Computed values

Ca8H (space group Fm-3m, #225), no spin by DFT-r2SCAN => D_calc 1.61 g/cm3, cohesive energy (E_coh) 2.18 eV atom⁻¹, density of states at the Fermi energy 0.794 per eV per atom
titanium monoxide (space group P-62m, #189) by DFT-r2SCAN => D_calc 5.17 g/cm3, decomposition energy (negative if stable) -70 meV atom⁻¹, cohesive energy (E_coh) 6.55 eV atom⁻¹, density of states at the Fermi energy 0.09 per eV per atom; vs experimental value: TiO (cubic, Fm-3m): density 4.93 g/cm³; TiO (phase not stated): cohesive energy 6.44 eV per atom